Computed values

DyCu2Ge2 [I4/mmm] by r2SCAN -> energy of formation -0.56 eV per atom
Sc4GeTe4 [C2/m], (001) surface by r2SCAN+rVV10 -> surface energy 0.43 J/m²
TlY4In3(AsO4)8 [I-42m] by B3LYP -> calculated band gap with spin-orbit coupling 4.02 eV, density 5.33 g/cm³, energy above competing phases 47 meV/atom
Co19Si8B4 [C2] by r2SCAN -> bulk modulus 236 GPa
Ca2PbO4 [Pbam] by the study of doping limits (r2SCAN, against HSE06's band edges) -> n-type doping limit below the conduction-band bottom -0.05 eV, p-type doping limit above the valence-band top 1.17 eV
BaCu2Ge [Pmmn] by r2SCAN -> net moment 0.00 μB per atom
Ba2YCoO5 [P21/c], (10-2) surface by r2SCAN+U -> adsorption energy of H on an anion -1.68 eV
Ag2HgSnTe4 [I-42m], (102) surface, slab: large by the study of adsorption in HSE06+D4 (starting from r2SCAN+rVV10's structures) -> adsorption energy of CO by HSE06+D4 -0.24 eV
CuGaTeS [Cc] by HSE06 -> calculated least direct gap 1.68 eV, calculated band gap with spin-orbit coupling 1.60 eV
Ti2NiSi2 [P4/mbm] by r2SCAN -> density 5.09 g/cm³, energy above competing phases 75 meV/atom, cohesive energy 5.43 eV/atom, states at Fermi level 0.51 per eV per atom
pyrochlore Bi2Sn2O7 [Fd-3m] by HSE06 with spin-orbit coupling where it matters, over all directions -> mean electron mass 0.48 electron masses
Ca7Cu16MoS16 [C2/m] by r2SCAN (remark: the magnetic order is undecided) -> largest atomic moment 2.70 μB, magnetisation 0.07 T, lead of parallel spins over the best other order 0.0 meV per magnetic atom